Simulation summary

gaseous Mo(N(SiH3)2)(N(CH3)2)3 by PW6B95-D3(BJ)//ωB97X-D3(BJ) → singlet–triplet gap (E_T − E_S) 36.9 kJ mol⁻¹
Langmuir–Hinshelwood step cyclo[CH(O)CH2CH2CHCHCH2CH2CH](a) + O(a) → cyclo[CCH(O)CH2CH2CHCHCH2CH2](a) + OH(a) over Ir(111) by RPBE//rev-vdW-DF2 (remark: not checked against measurements) → reaction energy with each species adsorbed separately -0.24 eV